Computed values

## SiOCH, modeled as methylated amorphous SiO2 with 2.8 Si-CH3 and 1.4 OH per nm², reaction Ru(tmm)(CO)3 → Ru(tmm)(CO)2* + CO (Ru(tmm)(CO)3 = tricarbonyl(trimethylenemethane)ruthenium) at a full inhibitor layer of tris(dimethylamino)(methyl)silane (bound by SiMe(NMe2)3 + H* → SiC5H15N2* + C2H7N; 0.7 per nm²), 1.45 nm² cell, gas at 10 Pa
transition-state theory on r²SCAN+rVV10 results
remark: not checked against measurements; one patch of a glass that a learned potential made; the slab may have a lower form; with estimated vibrations
log10 of the rate constant of desorption of the gaseous product in s⁻¹ (250 °C): 12.1
log10 of the reaction probability per collision (250 °C): -19.0

## amorphous Si3N4 with 4.3 NH2 and 4.3 NH per 100 Å² of surface, reaction W(CO)6 → W(CO)5* + CO, 1.16 nm² cell, gas at 10 Pa
transition-state theory on optB88-vdW//r²SCAN+rVV10 results
remark: not checked against measurements; its edge-sharing tetrahedra may be unusually reactive; one patch of a glass that a learned potential made; the slab has a lower form; with estimated vibrations
log10 of the rate constant of desorption of the gaseous product in s⁻¹ (250 °C): 12.8